Calculated properties

Compound  Space group  Case  Functional  Remark  Result
SiGe$_5$N$_8$  Pm  neutral N vacancy defect (site 1 of 8), 28-atom supercell  PBE+D3(BJ)  doubtful: the moment doesn't fit the electron count, so bands are partly filled on this k-mesh  net spin moment of the cell 0.867 μB; largest spin moment on one atom 0.202 μB
soda niter (NaNO$_3$)  -  Cd-for-Na substitution, 1/8 substitution  TPSS  -  net spin moment of the cell 0.997 μB; largest spin moment on one atom 0.071 μB
Zr$_2$TiHfO$_8$  C222  neutral Zr vacancy defect, 36-atom supercell  GGA-PBEsol  -  net spin moment of the cell 4 μB; largest spin moment on one atom 0.727 μB
Mg$_3$P$_2$  Pn-3m  Se-for-P substitution, 6.25% Se doping  GGA-PBEsol  doubtful  net spin moment of the cell 0.180 μB; largest spin moment on one atom 0.001 μB
WMoCuLi$_2$O$_8$  P1  neutral Li vacancy defect (site 1 of 2), 26-atom supercell  r2SCAN+rVV10  -  net spin moment of the cell 1 μB; largest spin moment on one atom 0.712 μB
GeSn$_5$N$_8$  F-43m  Sb-for-Sn substitution (4-fold site), 20% Sb doping  r2SCAN+D3(BJ)  doubtful  net spin moment of the cell 0.190 μB; largest spin moment on one atom 0.032 μB
Ge$_3$Si$_3$N$_8$  Pm  In-for-Si substitution (site 2 of 3), 1/6 substitution  GGA-PBEsol  doubtful  net spin moment of the cell 0.399 μB; largest spin moment on one atom 0.147 μB
GaInAsSb  Pmm2  neutral As interstitial, 32-atom supercell  HSE  doubtful  net spin moment of the cell 1 μB
NbTa$_3$N$_4$O$_4$  Cm  C-for-N substitution (next to 1 Nb and 1 Ta), 8.33% C doping  r²SCAN  -  net spin moment of the cell 1 μB; largest spin moment on one atom 0.360 μB
BiOBr  -  Sn-for-Bi substitution in a sheet, 1/8 substitution  GGA-PBEsol  -  net spin moment of the cell 1 μB; largest spin moment on one atom 0.345 μB
Sn$_3$HfS$_8$  Cm  neutral S vacancy defect (site 1 of 8), 24-atom supercell  PBE+D3(BJ)  doubtful  net spin moment of the cell 0.217 μB; largest spin moment on one atom 0.031 μB
TiMg$_2$GeO$_6$  R3  Bi-for-Mg substitution (site 1 of 2), 1/8 substitution  GGA-PBE  doubtful  net spin moment of the cell 0.995 μB; largest spin moment on one atom 0.212 μB
GaSe  -  neutral Ga-on-Se antisite in a sheet, 36-atom supercell  LDA  -  net spin moment of the cell 0.996 μB; largest spin moment on one atom 0.263 μB
zinc-blende AlP  F-43m  Pb-for-Al substitution, 1/16 substitution  LDA  doubtful  net spin moment of the cell 0.923 μB
CdZnO2  P3m1  Cu substituting for Cd (site 1 of 3), 1 in 9  GGA-PBE  doubtful: the moment doesn't fit the electron count, so bands are partly filled on this k-mesh  net spin moment of the cell 1.124 μB; largest spin moment on one atom 0.620 μB
GaInSe$_2$  R3m  neutral In vacancy defect, 28-atom supercell  PBE+D3(BJ)  doubtful: the moment doesn't fit the electron count, so bands are partly filled on this k-mesh  net spin moment of the cell 0.554 μB; largest spin moment on one atom 0.064 μB
Al$_6$Ni$_3$Co$_2$Ir  I4/mmm  neutral Al vacancy defect (14-fold site), 24-atom supercell  LAK  doubtful  net spin moment of the cell 5.034 μB; largest spin moment on one atom 1.289 μB
YInV2O8  I-4  neutral V vacancy (site 1 of 2), 24-atom cell  PBEsol+U  -  net spin moment of the cell 5 μB; largest spin moment on one atom 0.994 μB
Al$_2$SiO$_5$  Pnnm  Zn-for-Al substitution (6-fold site), 1/8 substitution  GGA-PBEsol  doubtful  net spin moment of the cell 0.499 μB; largest spin moment on one atom 0.094 μB
Al$_4$P$_3$As  Cm  neutral P vacancy defect (site 3 of 3), 32-atom supercell  HSE  doubtful  net spin moment of the cell 0.000 μB; largest spin moment on one atom 0.000 μB
In$_3$AlP$_4$  P-43m  neutral Al vacancy defect, 32-atom supercell  GGA-PBEsol  doubtful: the moment doesn't fit the electron count, so bands are partly filled on this k-mesh  net spin moment of the cell 1.871 μB; largest spin moment on one atom 0.139 μB
wurtzite SiC  -  neutral Si vacancy defect, 48-atom supercell  GGA-PBE  -  net spin moment of the cell 2 μB; largest spin moment on one atom 0.243 μB
SnSiO$_4$  Cmmm  neutral Si vacancy defect, 24-atom supercell  r²SCAN  -  net spin moment of the cell 4 μB; largest spin moment on one atom 0.533 μB
scheelite-type CaMoO4  I41/a  N substituting for O, 12.5% N  MS2  -  net spin moment of the cell 1 μB; largest spin moment on one atom 0.501 μB
MoWS$_3$Te  P3m1  neutral S vacancy defect (site 1 of 3), 24-atom supercell  PBE+D3(BJ)  doubtful  net spin moment of the cell 0.122 μB; largest spin moment on one atom 0.037 μB
Ga$_4$P$_3$As  P3m1  Ge-for-As substitution, 1/4 substitution  HSE  doubtful  net spin moment of the cell 0.000 μB; largest spin moment on one atom 0.000 μB
In$_6$GaP$_7$  R3m  neutral P vacancy defect (site 2 of 7), 42-atom supercell  GGA-PBEsol  doubtful  net spin moment of the cell 0.104 μB; largest spin moment on one atom 0.008 μB
ZrHfGeSiO$_8$  I-4  neutral Hf vacancy defect, 48-atom supercell  revPBE  -  net spin moment of the cell 4 μB; largest spin moment on one atom 0.494 μB
KBBF (Be$_2$KBO$_3$F$_2$)  R32  neutral B vacancy defect, 36-atom supercell  GGA-PBE  -  net spin moment of the cell 2.999 μB; largest spin moment on one atom 0.708 μB
CdGeO$_3$ ilmenite  R-3  Sb-for-Cd substitution, 25% Sb doping  r²SCAN  -  net spin moment of the cell 0.965 μB; largest spin moment on one atom 0.154 μB
Ga3As2Sb  P3m1  neutral Ga vacancy (site 2 of 6), 36-atom cell  GGA-PBE  doubtful: the moment doesn't fit the electron count, so bands are partly filled on this k-mesh  net spin moment of the cell 0.778 μB; largest spin moment on one atom 0.058 μB
GeSi2N4  Pm  neutral N vacancy (site 6 of 8), 28-atom cell  GGA-PBE  doubtful: the moment doesn't fit the electron count, so bands are partly filled on this k-mesh  net spin moment of the cell 0.500 μB; largest spin moment on one atom 0.292 μB